First-principles data

With LDA on r2SCAN+rVV10 geometries, we obtain for an unsupported 8-cation-layer (101) slab cleaved from ferroelectric o-Hf0.5Zr0.5O2 (Pca21) (peroxo species formed by adding 1 O to each surface of a 37 Å² cell, c-axis polarization, Hf and Zr occupying alternate cation planes) (remark: not checked against measurements) an energy of the crystal that it was cut from relative to the bulk monoclinic (P21/c) phase of 43.3 meV per cation.
Calculations on a substrate-free HfO2 film 6 cation layers thick, cut parallel to the (010) plane of the non-polar Pbcn crystal (H2O adsorbed on both surfaces at 1 per 25 Å² each, indexed to lattice parameters 4.9, 5.7 and 5.2 Å) with one-shot HSE06 on r2SCAN+rVV10 orbitals and geometries (remark: not checked against measurements) yield an energy of the crystal that it was cut from relative to the bulk monoclinic (P21/c) phase of 65.4 meV per cation.